crystal	symmetry	system	measured	functional	remark	result
Hf2In2N	#166	at 12 GPa	-	DFT (r2SCAN)	-	density of states within about 0.2 eV of the Fermi level 0.342 states/eV per atom
VSnSSe3	#8	-	-	optB86b-vdW	-	magnetic moment 0.17 μB/atom
Nb2Fe3Co	#166	-	-	hybrid DFT (HSE06)	doubtful	volume 14.3 Å³/atom
Cu2MgSiSe2Te2	#42	-	-	PET-OMat-S+D3(BJ) (machine-learned potential)	-	bulk modulus 59 GPa
Zr2S	#194	-0.75% uniaxial strain along [0001]	-	DFT-PBEsol	without LO-TO splitting	highest zone-center phonon 334 cm-1
SrCu2O4	#88	-	-	DFT (r2SCAN)	-	volume 12.0 Å³/atom
LaAu2In2	#139	-	-	hybrid DFT (HSE06)	doubtful: it includes the strain energy of another functional's geometry	formation energy -0.67 eV/atom
ZrRuNiIn	F-43m	-	-	hybrid DFT (HSE06)	without LO-TO splitting	highest zone-center phonon 197 cm-1
Ba3CdTa2O9	#164	-	-	evGW0@r2SCAN	-	computed smallest direct gap 5.722 eV
Cd2SnGeAs4	I-4	-	-	PET-MAD-S 1.6 (machine-learned potential)	-	lowest optical phonon at the zone centre (negative if imaginary) 48.01 cm⁻¹
WPtAg	#129	+2.4% biaxial strain in the (001) plane, other dimensions held	-	DFT (r2SCAN)	-	computed band gap 0.00 eV
Hf3ZrCN3	Pmmm	-	-	hybrid DFT (HSE06)	-	density of states within about 0.2 eV of the Fermi level 0.240 states/eV per atom; shear modulus (Hill average) 187.6 GPa; Young's modulus (Hill average) 458.0 GPa; Poisson's ratio (Hill average) 0.221; longitudinal speed of sound in a polycrystal 6.631 km/s; transverse speed of sound in a polycrystal 3.969 km/s
Si2Se3S	#42	-	-	DFT-PBEsol	-	formation energy 0.13 eV/atom
Ba2HfZrO6	#225	-3% biaxial strain in the (001) plane	-	hybrid DFT (HSE06)	without LO-TO splitting	highest zone-center phonon 902 cm-1
Na2SnZrS4	#10	on the lattice of Na2SnZrSe4	-	DFT-PBEsol	without LO-TO splitting	highest zone-center phonon 280 cm-1
Ga2BP3	#156	-2.25% biaxial strain in the (0001) plane	-	MS2	-	volume 17.0 Å³/atom
zinc-blende InSb	F-43m	+2.4% uniaxial strain along [110]	-	DFT (LDA)	-	lowest optical phonon at the zone centre (negative if imaginary) 174.4 cm⁻¹
Au3Sn6Bi2Sb	#12	-	-	PET-OMat-S (machine-learned potential)	-	bulk modulus 56 GPa
KNaAl2Si2	#99	-	-	SevenNet-0 (machine-learned potential)	without LO-TO splitting	highest zone-center phonon 306 cm-1
BaBiO2I	#107	-	-	DFT (r2SCAN)	-	computed smallest direct gap 2.606 eV
MgTiF6	#225	on the lattice of MgZrF6	-	hybrid DFT (HSE06)	-	computed band gap 6.58 eV
Rb2Sb2STe2Se	#1	-	-	DFT (r2SCAN)	-	density 4.083 g/cm³; mean distance to the nearest neighbour 2.817 Å; lattice constant a 6.781 Å; lattice constant b 7.013 Å; lattice constant c 7.390 Å; mean distance from Se to its 2 nearest neighbours 2.704 Å
YIn6GaN8	#156	-	-	DFT (r2SCAN)	-	lowest optical phonon at the zone centre (negative if imaginary) 32.35 cm⁻¹; mean lattice thermal conductivity at 300 K 35.03 W/(m K); lattice thermal conductivity across the c axis at 300 K 42.82 W/(m K); lattice thermal conductivity along the c axis at 300 K 19.45 W/(m K); mean lattice thermal conductivity at 300 K with a single isotope of each element 35.39 W/(m K)
YAu2Si2	#139	on the lattice of YCu2Si2	-	DFT-PBEsol	-	computed band gap 0.00 eV
Fe2Co	P-3m1	+1.5% biaxial strain in the (0001) plane	-	DFT (r2SCAN)	-	volume 11.7 Å³/atom
CdHgSeTe	#156	-	-	hybrid DFT (HSE06)	-	formation energy -0.47 eV/atom
Cs2NaAlCl6	#225	-	-	hybrid DFT (HSE06)	-	computed smallest direct gap 5.496 eV
NbMnRuIr	#216	-0.5% biaxial strain in the (111) plane	-	hybrid DFT (HSE06)	-	density of states within about 0.2 eV of the Fermi level 0.118 states/eV per atom; spin polarisation near the Fermi level -15.05 %; largest spin moment on one atom 4.274 μB; energy relative to the unstrained cell 1.109 meV/atom; mean in-plane stress, positive in tension -2.390 GPa
AuIn2Sn	#119	-	-	DFT (r2SCAN)	-	volume 23.5 Å³/atom
stannite Cu2MnSnS4	#121	+1.5% biaxial strain in the (110) plane	unstrained Cu2MnSnS4 (stannite, I-42m): band gap = 1.59 eV (direct)	hybrid DFT (HSE06)	-	computed band gap 1.23 eV
NbHfB2	#38	-	-	DFT (LDA)	-	volume 11.7 Å³/atom
Rb2Cu2SeTe	P-6m2	-	-	r2SCAN+D3(BJ)	doubtful: it includes the strain energy of another functional's geometry	formation energy -0.70 eV/atom